[r2SCAN] NbMnPd4 (C2/m): highest spin moment in any atom-centred sphere = 4.11 Bohr magnetons
[r²SCAN+SOC] triclinic C6H14O2S2 (P-1, #2): valence-band spin splitting Δ_v = 0.00 meV, k-linear spin-splitting coefficient of the valence band = 0.00 eV Å, magnitude of the conduction-band spin splitting = 0.00 meV, spin-splitting coefficient α for conduction electrons = 0.00 eV Å
[r2SCAN] tetragonal intermetallic ScZrFeNi (P4mm, #99): Bader volume averaged over Sc sites = 11.1 Å3, Bader volume averaged over Zr sites = 14.3 Å3, Bader volume averaged over Fe sites = 19.1 Å3, Bader volume averaged over Ni sites = 19.6 Å3
[r2SCAN] ScMg2Sb (P4/mmm): ω_p = 4.14 eV, Fermi velocity v_F (rms) = 5.27 ×10⁵ m/s, product of resistivity and mean free path = 16.5 ×10⁻¹⁶ Ω m², plasma frequency along the direction where it is lowest = 3.85 eV, highest plasma frequency ω_p in any direction = 4.28 eV, resistivity–mean free path product along the best axis = 15.7 ×10⁻¹⁶ Ω m²
[r2SCAN] hexagonal holmium platinum arsenide HoPtAs (P63/mmc, #194): density of states at the Fermi level with spin-orbit coupling = 0.22 per eV per atom
[r2SCAN] tetragonal intermetallic TiCoAl2 (P4/mmm, #123): average QTAIM charge of Ti = 0.76 e, average QTAIM charge of Co = -2.42 e, average QTAIM charge of Al = 0.83 e
[r2SCAN] tetragonal intermetallic SrPdIn6 (P4/mmm, #123): CIELAB lightness = 84, a* = 1, CIELAB b* = -1, C*_ab = 1
[r2SCAN] tetragonal Ca2Sc4P3O2 (I4/mmm, #139): compression modulus = 98 GPa
[r²SCAN+rVV10] Cs2IBr (R-3m): VB1–VB2 splitting = 0.00 eV
[r²SCAN+rVV10] monoclinic C8H10Cl2MnN4O2 (C2/c, #15): compression modulus = 17 GPa
[r²SCAN+rVV10] monoclinic sodium cerium actinium selenide Na2CeAcSe4 (P2/m, #10): magnitude of the Ce spin magnetic moment with spin-orbit coupling = 1.01 Bohr magnetons
[r2SCAN] orthorhombic intermetallic Sc8Ru2Al (Imm2, #44): imaginary dielectric function ε_2 (interband only) at 0.5 eV = 59, imaginary dielectric function ε_2 (interband only) at 0.75 eV = 42, imaginary dielectric function ε_2 (interband only) at 1 eV = 26, imaginary dielectric function ε_2 (interband only) at 1.25 eV = 23, imaginary dielectric function ε_2 (interband only) at 1.5 eV = 22, imaginary dielectric function ε_2 (interband only) at 2 eV = 21
[r2SCAN] orthorhombic intermetallic MoIr2 (Cmcm, #63): R at λ = 450 nm = 63 %, R at λ = 550 nm = 62 %, R at λ = 633 nm = 61 %, R at λ = 650 nm = 61 %
[r²SCAN+U] monoclinic strontium vanadium oxide Sr8V6O19 (C2, #5): n(V 3d) per atom summed over filled states = 3.1, occupied V 3d band center relative to the valence band maximum = -4.07 eV, n(O 2p) per atom summed over filled states = 5.1, occupied O 2p band center relative to the valence band maximum = -4.43 eV
[r2SCAN] monoclinic Pb2VO2(SeO3)2Cl (P21, #4): compression modulus = 42 GPa
[HSE06] tetragonal yttrium iridium copper germanide Y2Ir3CuGe4 (P-4m2, #115): calculated energy band gap = 0.00 eV